First-principles data

## Bi3In4Sb in #51, Pmma-ordered, unlike-pair fraction 50%
PET-OMAD-S (machine-learned potential) results
formation energy: 0.0 eV per atom

## Ta2WCo9 in P-3m1
PBE results
formation energy: -0.2 eV per atom

## Ba2SnTiO6 (barium tin titanium oxide) in #123
PBE results
formation energy: -2.6 eV per atom

## TaMnAl10 in P312
PBE results
remark: doubtful: it includes the strain energy of another functional's geometry
formation energy: -0.2 eV per atom

## As2CSe5Sn in #156
LDA results
formation energy: 0.4 eV per atom

## AlB2N3 in #155
rVV10 results
formation energy: -0.9 eV per atom

## tetragonal WSi2 in I4/mmm
PET-MAD-S 1.6 (machine-learned potential) results
formation energy: -0.3 eV per atom
experiment: formation enthalpy -22.168 kcal/mol (298 K)

## Sc2InN3 (scandium indium nitride) in #123
LDA results
remark: doubtful: it includes the strain energy of another functional's geometry
formation energy: -1.5 eV per atom

## VMoN2 (vanadium molybdenum nitride) in #166
PBEsol results
formation energy: -0.7 eV per atom

## WAs (tungsten arsenide) in #186
PBEsol results
formation energy: 0.4 eV per atom

## GeO3S in #11
PBEsol results
formation energy: -1.1 eV per atom

## FePd in Pm-3m
PBEsol results
remark: not the ground state
formation energy: 0.1 eV per atom

## C5Si9 in R3m
PET-OMAD-S (machine-learned potential) results
formation energy: 0.4 eV per atom

## Ge2O8PbSi in #5
PBEsol results
formation energy: -1.7 eV per atom

## AuGaH4 (gold gallium hydride) in #65
rev-vdW-DF2 results
formation energy: 0.3 eV per atom

## B4N3Sb in #187
rev-vdW-DF2 results
formation energy: 1.2 eV per atom

## MoSe3TeW in #156
PBE+D3(BJ) results
formation energy: -0.5 eV per atom

## Hg5S2Se2Te in R3m
PBE results
formation energy: -0.1 eV per atom

## RuS2 (ruthenium sulfide) in #58
revPBE results
formation energy: -0.5 eV per atom
experiment: RuS2 (Pa-3): formation enthalpy -47 kcal/mol, or -0.679 eV/atom (298 K)

## Ni9Al3C (nickel aluminum carbide) in #123
LDA results
remark: doubtful: it includes the strain energy of another functional's geometry
formation energy: -0.4 eV per atom

## Pb3ZrHf2O9 (lead zirconium hafnium oxide) in #6
LDA results
formation energy: -2.9 eV per atom

## GePdPtSiTi2 in #25
PBEsol results
formation energy: -0.8 eV per atom

## O6Pb3Se in #63
rVV10 results
formation energy: -1.1 eV per atom

## willemite-II Si3N4 in I-43d
PBE results
remark: doubtful: it includes the strain energy of another functional's geometry
formation energy: -1.0 eV per atom
experiment: Si3N4 (β, P63): formation enthalpy -827.8 kJ/mol

## monoclinic O2Zr in #14
LDA results
formation energy: -4.0 eV per atom
experiment: formation enthalpy -1097.5 kJ/mol (baddeleyite, 298 K)

## PbSnO3 in C2/m
PBE results
formation energy: -1.4 eV per atom

## Ge2Sc2Se5 in #164
LDA results
formation energy: -1.0 eV per atom

## InGa2AlP4 (indium gallium aluminum phosphide) in #6
PET-OMAD-S (machine-learned potential) results
formation energy: -0.4 eV per atom

## BaCo2SbAsO8 in R3
revPBE results
formation energy: -1.3 eV per atom

## ZrCuPb2 intermetallic in #129
PET-OMat-S (machine-learned potential) results
formation energy: 0.0 eV per atom

## antiperovskite CGaMn3, moments aligned ferromagnetically
PBEsol results
formation energy: -0.1 eV per atom

## Ni2Cu9In9 intermetallic in #10
PBE results
formation energy: 0.0 eV per atom